First-principles data

rev-vdW-DF2 gives Si2H6(ads) → SiH3SiH2(ads) + H(ads) on Mo(110) at an I precoverage of 6.2 nm⁻² (cell cross-section 1.12 nm^2) (remark: this method missed its lab check on clean surfaces' barriers; it may split as it lands; the saddle is mainly another motion than the bond's breaking; a reactant or product has no intact minimum) an activation barrier from the adsorbed reactant of 0.08 eV.
r2SCAN meta-GGA predicts that a Zn atom (bonded to 4 O; 3.91 Å from the defect) at an O vacancy with one H 2.6 Å away (charge -1; as H on metal; the missing O was bonded to 1 Ga and 2 Zn; the metals nearest to the vacant site are Zn at 1.4 Å, Zn at 1.5 Å, Zn at 1.8 Å, Ga at 2.5 Å and Zn at 2.9 Å) in a-Ga-Zn-O (cation ratio Ga:Zn = 1:5) (remark: such values missed their lab check; a learned potential made the glass; it may ionize in a larger cell; metals trap two of the electrons, and in HSE06 such forms are almost never as stable as charge +1) has a quadrupole coupling C_Q of ⁶⁷Zn of -14.7 MHz and a field-gradient asymmetry η of 0.66.
harmonic transition-state theory on rev-vdW-DF2 predicts that the reaction CH2NH2* → CH2* + NH2* on Al/Ru-terminated RuAl(110) (remark: this method missed its lab check on barriers; further bonds break past the saddle) has a log10 of the forward rate constant in s⁻¹ (200 °C) of 4.9, a log10 of the forward rate constant in s⁻¹ (300 °C) of 6.4, a log10 of the forward rate constant in s⁻¹ (400 °C) of 7.4 and a log10 of the backward rate constant in s⁻¹ (300 °C, per site at unit coverages) of 3.0.
HSE06 hybrid DFT predicts that interstitial O near the interface of amorphous ZrO2 on amorphous Al2O3 (4.4 Å into the amorphous ZrO2 from interface 2, bonded to 2 O + 1 Zr at charge +2, bonded to 3 Zr at charge -2) (remark: one site in one model; includes a wider rearrangement of the stack; the defect moves or rebonds away from this site; its depth differs with its charge; this method missed its lab check) has an effective correlation energy U (charge -1) of -0.44 eV.
PBEsol ΔSCF on r2SCAN geometries predicts that Cr on Ga's site in β-Ga2O3 (C2/m) (charge +3, on the Ga site with 4 O at 1.84 to 1.87 Å, atom: Ga with 4 O at 1.81 to 1.98 Å, 3.1 Å from the defect) (remark: such values missed their lab check, which had only other elements) has a core-level Ga 2p binding-energy shift (relative to the same site in the perfect crystal) of 1.29 eV and a core-level Ga 2p binding-energy shift (relative to the mean over Ga's sites in the perfect crystal) of 1.35 eV.
binary-encounter-Bethe (BEB) theory on G0W0 levels//ωB97X-D3(BJ) predicts that gaseous InHFCl (name: chlorofluorohydridoindium) (remark: this method missed its lab check) has a peak total electron-impact ionization cross section of 8.78 Å².
HSE06 on r2SCAN geometries predicts that an O atom (bonded to 2 Ga and 1 Zn; 3.06 Å from the defect) at an O vacancy (charge +2; the missing O was bonded to 2 Ga and 1 Zn; nearest metals Zn at 2.2 Å, Ga at 2.7 Å, Ga at 3.3 Å, Ga at 3.5 Å and Zn at 3.5 Å) in a-Ga-Zn-O (cation ratio Ga:Zn = 2:1) (remark: such values missed their lab check; a learned potential made the glass) has a quadrupole coupling C_Q of ¹⁷O of 4.84 MHz.
HISS gives an O vacancy near the interface of amorphous SiO2 on β-Ga2O3(-201) (6.1 Å into the β-Ga2O3 from interface 1, at a site bonded to 4 Ga) (remark: one site in one model; not converged with the cell's size; the same calculation in HSE06 missed its lab check) an effective correlation energy U (charge +1) of -1.21 eV.